Simulation summary

β-Si3N4(10-10) (NH2: 4.5 nm⁻², NH: 4.5 nm⁻²), etch step (*N)3Si(NH2) + HCl(g) → (*N)3SiCl + NH3(g) (HCl replacing NH2), 1.32 nm² cell | r²SCAN+rVV10 | slab HOMO energy vs. vacuum before the reaction step -4.84 eV | energy of the lowest unoccupied state of the initial slab, referenced to vacuum -0.72 eV | E_HOMO of the reacted slab (E_vac = 0, any gas product removed) -5.14 eV | slab LUMO energy vs. vacuum after reaction, with any gas-phase product removed -0.81 eV
amorphous SiO2 with 4.1 Si-CH3 per nm², etch step (*O)3Si(CH3) + HF(g) → (*O)3SiF + CH4(g) (HF replacing CH3), at the Si that starts bonded to O at 1.61, O at 1.64, O at 1.66 and C at 1.84 Å, whose 1.84 Å bond breaks, 1.45 nm² cell | r²SCAN+rVV10 (remark: one patch of a glass that a learned potential made; one site of one small amorphous model) | slab HOMO energy vs. vacuum before the reaction step -7.25 eV | energy of the lowest unoccupied state of the initial slab, referenced to vacuum -1.11 eV | outward dipole moment of the cell at the TS relative to the unreacted surface 0.19 e Å
Cl-covered Si(111), reaction P(SiH3)3(g) + Cl* → P(SiH3)2* + SiH3Cl(g) (exchange with a surface group; the two bonds swap partners) at a surface Si atom, 1.15 nm² cell | r²SCAN+rVV10 (remark: its k-points omit Γ, so the gap may be too wide) | slab HOMO energy vs. vacuum before reaction -6.01 eV | E_LUMO of the slab vs. vacuum (before the step) -4.82 eV | post-reaction HOMO level of the slab relative to E_vac (any gaseous by-product removed) -5.74 eV
clean a-HfO2 surface, full inhibitor layer of butanethiol (bound by BuSH → C4H9S* + H*), 1.19 nm² cell, 0.8 molecules per nm² | r²SCAN+rVV10 (remark: one more molecule would fit; one patch of a glass that a learned potential made) | highest occupied Kohn-Sham eigenvalue of the slab, measured from the vacuum level -5.82 eV | LUMO energy of the slab relative to the vacuum level -2.50 eV
HBr-adsorbed anatase TiO2(101) (0.9 HBr/nm², initially bare), 1.16 nm² cell | HSE06//r²SCAN+rVV10 | VBM position of the slab on the absolute vacuum scale -7.81 eV | CBM of the slab vs. vacuum -4.94 eV
hydroxylated monoclinic ZrO2(-111), with 4.5 bridging OH per nm², after replacing 4.5 OH per nm² by F, 1.33 nm² cell | HSE06//r²SCAN+rVV10 | VBM position of the slab on the absolute vacuum scale -8.09 eV | CBM of the slab vs. vacuum -2.58 eV
fluorine-modified bixbyite In2O3(111) with bridging fluorine at an areal density of 3.4 atoms/nm², etch step *InF2 + HF(g) → *InF2-F + H (on 1 O) (HF splitting its H-F bond), 1.78 nm² cell | r²SCAN+rVV10 | slab HOMO energy vs. vacuum before the reaction step -7.26 eV | energy of the lowest unoccupied state of the initial slab, referenced to vacuum -5.52 eV | dipole change Δμ per cell along the outward surface normal (adsorbed-product state minus starting surface) -0.20 e Å
otherwise hydrogen-terminated Si(110) surface, reaction Si2H5* + H* → SiH2* + SiH4(g) (elimination from an adsorbed fragment; the group's SiH3 leaves with the other site's H, and its Si atom bonds to that site) at two bonded surface atoms (Ge-Si2H5 and Ge-H), 1.25 nm² cell | r²SCAN+rVV10 (remark: its k-points omit Γ, so the gap may be too wide) | slab HOMO energy vs. vacuum before reaction -5.29 eV | E_LUMO of the slab vs. vacuum (before the step) -3.25 eV | post-reaction HOMO level of the slab relative to E_vac (any gaseous by-product removed) -4.94 eV